Calculated properties

PBEsol on rescaled r2SCAN geometries run on Ni2Si [Pnma], free-standing (010) nanofilm (thickness 0.37 nm), 2 atomic layers (remark: not checked against measurements) finished: excess energy with respect to bulk at 0 K = 0.801 eV/atom, energy relative to bulk, normalised to the nominal surface area (T = 0 K) = 2.23 J m-2
DFT (r2SCAN) run on Ga2O3 with an amorphous structure, Ga atom (bonded to 5 O at 1.82 to 2.21 Å), defect-free, quenched sample 7 (remark: such values missed their lab check; a learned potential made the glass; the sign means little, as η is near 1) finished: ⁷¹Ga NMR quadrupolar coupling parameter C_Q = 15.8 MHz, EFG tensor asymmetry = 0.92
HISS run on cubic diamond (C), W at a substitutional site, net spin 1 μB at charge -1 and 0 μB at charge -2, in a metastable form at charge -1 (remark: from an extrapolated curve; such barriers missed their lab check, and real ones can be far lower) finished: classical electron capture barrier at charge -1 from the configuration coordinate diagram = 1.83 eV
RPBE//r2SCAN+rVV10 run on α-AlF3, (11-20) surface, ligand transfer F* + AlCl(CH3)2 → CH3* + AlFCl(CH3), which hands CH3 to a top Al atom (originally bonded to 5 F), 1.39 nm² cell (remark: r2SCAN+rVV10 missed its lab check on barriers; a higher saddle may lie on the way; a lower path may exist; a more strongly bound state lies off this path) finished: overall barrier including desorption (largest rise from any state to a later one) = 0.97 eV
rev-vdW-DF2//r2SCAN+rVV10 run on CuCl(110) surface, reaction CuI* → Cu vacancy + CuI(g) at a top Cu atom (originally bonded to 3 Cl), 1.60 nm² cell (remark: not checked against measurements; the whole slab distorted, so it may not be the real surface) finished: energy to desorb the etch product = 2.68 eV
r2SCAN+rVV10 run on HNMe2 adsorbed on bare monoclinic ZrO2(001), coverage 0.93 per nm², intact (remark: the surface is metastable, as it has a lower form) finished: adsorbate net charge from Bader analysis = 0.10 e, vacuum-level change caused by the adsorbate = -0.93 eV
r2SCAN with HSE06 band edges run on ordered Ga0.875Al0.125As [F-43m], substitutional Ti impurity at the Al site, an ordered alloy (remark: this method missed its lab check) finished: highest thermodynamically stable charge state = 1 e, minimum stable charge q_min = -1 e
HSE06 on r2SCAN geometries run on a-In–Ga–Zn–O with cation ratio In:Ga:Zn = 2:3:1, Ga atom (bonded to 4 O at 1.84 to 1.90 Å), defect-free, quenched sample 7 (remark: such values missed their lab check; a learned potential made the glass) finished: ⁷¹Ga NMR quadrupolar coupling parameter C_Q = -17.8 MHz
harmonic transition-state theory on RPBE//rev-vdW-DF2 run on the reaction Al(CH3)2Cl* → Al(CH3)Cl* + CH3* on Al-terminated Al3Ti(110) precovered with 8.6 Br per nm², 1.4 nm² cell (remark: the layer has a lower arrangement that the search missed; counts from the reactant's rearranged layer; the top may be too high, as its layer is in a higher form than the reactant's; may include a further rebuilding of the surface; a lower path, on which other bonds change too, may exist; only an estimate, as no saddle converged; may be too fast, as any rise to the separated fragments isn't counted) finished: log10 of the reactive sticking coefficient at 300 °C, neglecting site blocking by the layer = -55.8
ωB97M-V//ωB97X-D3(BJ) run on gas-phase ligand exchange Rh(EtCp)(CO)2 + AlH3 → RhH(CO)2 + AlH2(EtCp) (remark: not checked against measurements) finished: TS enthalpy at 298 K relative to separated reactants (singlet pathway, step 1 of 2) = 12.0 kJ mol⁻¹
DD-r2SCAN run on monoclinic HfO2 [P21/c], substitutional Mg impurity at the Hf site paired with a substitutional Si impurity at the Hf site, in its lowest form at each charge (remark: not checked against measurements) finished: minimum principal component of the elastic dipole tensor, charge state -2, Fermi level at the valence band maximum (positive for expansion) = -10.5 eV, middle eigenvalue of the elastic dipole tensor, charge state -2, E_F at the valence band maximum (positive for lattice expansion) = 1.7 eV, largest eigenvalue of the defect force-dipole tensor at charge -2, with the Fermi level at the valence band edge (positive when the defect expands the lattice) = 9.8 eV
r2SCAN on HSE06 geometries run on zinc-blende GaAs [F-43m], vanadium (V, which isn't a vacancy) on Ga's site, charge -1, spin 3/2, about C3v symmetry, nucleus: As with 3 Ga at 2.42 Å and 1 V at 2.50 Å, 2.5 Å from the atom with the most spin finished: eQV_zz/h at the ⁷⁵As nucleus = -116 MHz, site spin magnetisation (Voronoi-cell integration) = -0.008 electrons
r2SCAN with HSE06 band edges run on CuAu-I Ga0.5Al0.5As, substitutional I impurity at the As site, an ordered alloy finished: (+2/0) thermodynamic transition level above the valence band edge = 1.40 eV, (+2/0) thermodynamic transition level below the conduction band edge = 0.45 eV
DFT (r2SCAN) run on amorphous Ga-Zn-O with Ga:Zn = 2:1, O atom (bonded to 2 Ga and 1 Zn; 3.57 Å from the defect) at interstitial H (charge +1; as a hydroxyl; nearest metals Ga at 2.3 Å, Zn at 2.6 Å, Zn at 2.6 Å, Ga at 3.0 Å and Zn at 3.3 Å) (remark: such values missed their lab check; a learned potential made the glass; the sign means little, as η is near 1) finished: ¹⁷O quadrupolar coupling constant C_Q = 4.29 MHz, EFG tensor asymmetry = 0.94
PBEsol + non-self-consistent spin-orbit coupling on rescaled r2SCAN geometries run on TaC [Fm-3m] (remark: not checked against measurements) finished: bulk ballistic G/A along [1-21] (T = 300 K) = 1.11 ×10¹⁵ S/m²
LAK ΔSCF on r2SCAN geometries run on amorphous In-Ga-Zn oxide (In:Ga:Zn = 1:3:6), O atom (neighbours Zn at 1.92 Å (which has 3 O), Zn at 1.99 Å (3 O), Zn at 2.01 Å (4 O), Zn at 2.09 Å (4 O); 2.86 Å from the defect) at an O vacancy holding one H (charge -1; as H on metal; the missing O was bonded to 1 Ga and 2 Zn; nearest metals Ga at 1.8 Å, Zn at 1.9 Å, Zn at 2.5 Å, Ga at 2.9 Å and Zn at 3.4 Å) (remark: not checked against measurements; a learned potential made the glass; it may ionize in a larger cell; metals trap two of the electrons, and in HSE06 such forms are almost never as stable as charge +1; without the cell's charged background, about 0.2 eV higher per unit of positive charge) finished: O 1s binding energy relative to the average for oxygen in the defect-free film = -0.04 eV
HISS run on rock-salt MgO, substitutional Sn impurity at the Mg site, net spin 0 μB at charge +2 and 1 μB at charge +1 (remark: one charge is never the lowest (negative U); such values missed their lab check) finished: 0 K emission peak width (FWHM) for capture of a VBM hole by the +1 charge state = 0.89 eV
ωB97M-V//ωB97X-D3(BJ) run on gas-phase abstraction channel Ru(cymene)(chd) + CH3 → Ru(cyclo[C(CH(CH2)(CH3))CHCHC(CH3)CHCH])(chd) + CH4, chd: 1,3-cyclohexadiene, cymene: p-cymene (remark: this method missed its lab check on activation energies) finished: Δ‡H at 298 K (doublet PES, referenced to separated reactants) = 54.8 kJ mol⁻¹
DFT (r2SCAN) run on amorphous In-Zn-O with In:Zn = 5:1, In atom (bonded to 6 O; 2.71 Å from the defect) at interstitial H (charge +1; as a hydroxyl; nearest metals Zn at 2.4 Å, In at 2.6 Å, In at 2.7 Å, In at 3.0 Å and In at 3.1 Å) (remark: such values missed their lab check, which had only other elements; a learned potential made the glass) finished: quadrupole coupling constant C_Q of ¹¹⁵In = 193 MHz, EFG tensor asymmetry = 0.36
HISS run on bixbyite In2O3, missing In atom paired with the F interstitial, on the In site with 6 O neighbours at a mean 2.19 Å, net spin 2 μB at charge 0 and 1 μB at charge -1 (remark: the same atoms are lower as another defect; one charge is never the lowest (negative U); the host also self-traps holes; from an extrapolated curve; such barriers missed their lab check, and real ones can be far lower) finished: ΔE_b for hole capture, q = -1 (classical, from potential energy curves along the configuration coordinate) = 0.14 eV, Marcus hole-capture barrier, q = -1 = 0.07 eV
HSE06 on r2SCAN+rVV10 geometries run on free-standing α-PbO2-type (Pbcn) SnO2(110) slab with 2 cation layers, indexed on a 4.7 × 5.7 × 5.2 Å cell, bare (remark: this method missed its lab check; the k-mesh can miss a band edge) finished: ionisation potential from the bulk valence band maximum averaged over the two faces = 8.90 eV
RPBE run on single Cr atom adsorbed at an A-type, square-microfaceted step of Rh(111) (remark: the same calculation in r2SCAN+rVV10 missed its lab check on metal adatoms) finished: atomic adsorption energy at the ascending step edge, relative to the free atom (negative if bound) = -3.622 eV
HSE06 on r2SCAN geometries run on amorphous In-Zn oxide (In:Zn = 2:1), O atom (bonded to 3 In and 1 Zn; to 2 In and 2 Zn without the defect; 2.66 Å from the defect) at an O vacancy (charge +2; the missing O was bonded to 3 In; nearest metals In at 2.0 Å, In at 2.0 Å, In at 2.2 Å, In at 3.4 Å and In at 3.4 Å) (remark: such values missed their lab check; a learned potential made the glass) finished: ¹⁷O quadrupolar coupling constant C_Q = -3.35 MHz
DFT (PBEsol) run on a 3-atom Sn cluster on TiN(111), with a full layer of F in the places of the next N, lowest form found, unreacted with the surface (remark: the same calculation in r2SCAN+rVV10 missed its lab check; the program warned about an electronic state; an idealized termination) finished: cohesive energy per atom of the adsorbed cluster, including its bonding to the surface, vs. free atoms (positive = bound) = 2.07 eV